Task: estimate the r2SCAN+U result for K2Co(NO2)2Cl2 in P-1.
Answer: K-site Vzz 1.26 ×10²¹ V/m², electric field gradient asymmetry η at the potassium nucleus 0.44, magnitude of the K quadrupole coupling constant 1.83 MHz, highest K NQR frequency 0.944 MHz, Co-site Vzz 10.1 ×10²¹ V/m² and electric field gradient asymmetry η at the cobalt nucleus 0.94

Task: estimate the r2SCAN result for LaY3Pt8 in P3m1.
Answer: average La Bader charge 1.52 e, average Y Bader charge 1.76 e and average Pt Bader charge -0.85 e

Q: What does r2SCAN give for Sr2PdAg3 in Pmm2?
A: The bulk modulus B0 is 46 GPa.

Q: What does r2SCAN+U give for Bi2CuRuO6 in P2_1/c?
A: The average Bi Bader charge is 2.00 e, the average Cu Bader charge is 0.83 e, the average Ru Bader charge is 1.98 e and the average O Bader charge is -1.14 e.

Q: What does r2SCAN give for CoIrZnGe in F-43m?
A: The L* value is 80, the CIE a* is 1, the yellowness (b*) is 7 and the C* is 7.

Q: What does r2SCAN give for PdCuSn2 in P21/m?
A: The Sn 5p PDOS per atom integrated over occupied states is 2.6 and the Sn 5p-band center vs. EF (occupied states) is -3.51 eV.

Task: estimate the r2SCAN result for CoNi3Zn in P2_1/m.
Answer: formation enthalpy -0.04 eV per atom

Q: What does r2SCAN give for Sr2NiGa7 in P-4m2?
A: The R at λ = 450 nm is 54 %, the R at λ = 550 nm is 60 %, the R at λ = 633 nm is 60 % and the R at λ = 650 nm is 59 %.

Task: estimate the r2SCAN+U result for Fe2P2O7 in C2/m.
Answer: effective electron mass at 11° to the a direction 1.3 m0, electron effective mass along the b axis 1.6 m0 and electron mass 11° off the ab-plane normal 1.6 m0

Q: What does r2SCAN give for Ca2US4 in Pbam?
A: The 300 K effective density of valence-band states NV is 2.3e+20 cm^-3, the splitting between the top valence band and the next same-spin band is 0.00 eV and the E_VBM − E_VBM(opposite spin) is 1.58 eV.

Task: estimate the r2SCAN result for MgAg3Zn3 in P6_3/m.
Answer: plasma energy 6.90 eV, rms electron group velocity at EF 10.7 ×10⁵ m/s, bulk resistivity × electron mean free path 11.6 ×10⁻¹⁶ Ω m², lowest plasma frequency ωp 6.18 eV, maximum Drude plasma frequency 8.16 eV and resistivity scaling figure of merit ρλ for the best axis 8.76 ×10⁻¹⁶ Ω m²

Task: estimate the r2SCAN result for Zr3Ni2PdZn3 in P-62m.
Answer: reflectance dip wavelength 740 nm and R at the reflectance dip 44 %

Task: estimate the r2SCAN result for HfFeAl4 in Pmma.
Answer: formation enthalpy -0.26 eV per atom

Task: estimate the r2SCAN result for AgCdAsO4 in Fdd2.
Answer: CBM effective mass 0.30 m0

Q: What does r2SCAN give for V12NiSi3 in Pmmm?
A: The mean Bader basin volume V_Bader of V is 11.2 Å^3, the mean Bader basin volume V_Bader of Ni is 15.8 Å^3 and the mean Bader basin volume V_Bader of Si is 17.5 Å^3.

Q: What does r2SCAN give for Sc3Ir7P4 in C2/m?
A: The nearest-neighbour Ir–P distance is 2.24 Å and the nearest-neighbour Sc–P distance is 2.76 Å.